Computed values

When rhombohedral SbI3 (R-3) is calculated with r²SCAN+D3(BJ) (remark: doubtful), the CBM effective mass is 0.67 m_e.

We ran PBEsol on NbSi3C2Ge2 (P3m1) (at 6 GPa) and found that its calculated band gap is 0.00 eV.

When Cr2HF (P-4m2) (at 6 GPa) is calculated with PBE (remark: not the ground state), the cell length a is 2.669 Å, the c-axis length is 5.326 Å, the calculated density is 5.427 g/cm³, the ⟨dNN⟩ is 1.784 Å, the shortest Cr nearest-neighbour distance is 1.669 Å and the distance from Cr to its farthest first-shell neighbor is 1.669 Å.

We ran r²SCAN on LuCuNiO4 (C2/c) and found that its net magnetic moment μ is 0.00 μ_B/atom.

We ran SevenNet-0 (machine-learned potential) on Nb4CN3 (P-3m1) and found that its c44 is 98.28 GPa.

We ran HSE06@PBE on AlBiO4 (P3121) and found that its calculated band gap is 2.79 eV.

When SbB2N3 (C2/m) is calculated with rev-vdW-DF2, the hole conductivity effective mass (directional harmonic mean) is 1.740 m_e.

We ran PBEsol on Ge2SnSiO8 (Pm) and found that its shortest Ge nearest-neighbour distance is 1.894 Å and its distance from Ge to its farthest first-shell neighbor is 1.921 Å.